Calculations on a surface Ge atom (bonded to 3 Ge, and to Cl of the adsorbate; 0.7 Å below the adsorbate-free surface's top heavy atom) beside intact adsorbed Si2Cl6 on p(2×2) asymmetric-dimer reconstruction of clean Ge(100) (areal coverage of 0.78 per square nanometer) with r2SCAN on r2SCAN+rVV10 geometries (remark: at best metastable, as a reacted form is lower) yield a ground-state Bader charge of Ge of 0.23 e and a net Bader charge of the core-ionized germanium atom, core-hole charge included of -0.03 e.
With r2SCAN on r2SCAN+rVV10 geometries, we obtain for a Ge atom (in Cl2Ge; bonded to 2 Cl, and to 2 O of the surface) of the adsorbed product of the step O-H* + O-GeCl3* → (O)2GeCl2* + HCl (earlier: GeCl4 binds at O-H and loses Cl as HCl) on a-SiO2 (4.1 OH/nm²) (areal coverage of 0.69 per square nanometer) (remark: one small patch, and a learned potential made the glass; the surface is metastable, as it has a lower form; the product may have lower forms) a ground-state Bader charge of Ge of 2.24 e, a net Bader charge of the core-ionized germanium atom, core-hole charge included of 2.42 e and an increase in the adsorbate's Bader electron population with the core hole (an overestimate of the charge transfer) of 0.33.